With hybrid DFT (HSE06), we obtain for K2PdF4 (space group C2/m) a calculated band gap of 4.36 eV.
Calculations on La2C (space group P-3m1) with r2SCAN+rVV10 yield a calculated band gap of 0.00 eV.
With DFT (r2SCAN), we obtain for CaIrCd2 (space group Cmcm) a calculated band gap of 0.00 eV.
With hybrid DFT (HSE06), we obtain for LaMoBO6 (space group P21) a calculated band gap of 5.56 eV.
Calculations on Cs2TlBiF6 (space group Fm-3m) with hybrid DFT (HSE06) yield a calculated band gap of 3.91 eV.
With HSE06+D3, we obtain for TlBiO2 (space group C2/c) a calculated band gap of 1.69 eV.
Calculations on MnCoGe2 (space group P21) with DFT (r2SCAN) yield a calculated band gap of 0.00 eV.
Calculations on KCrTe2 (space group R3m) with DFT (r2SCAN) yield a calculated band gap of 0.51 eV.